{"formula": "RuW2Ta3", "sg": "Cmm2", "xc": "PBEsol", "V/N [Å3/atom]": 16.2}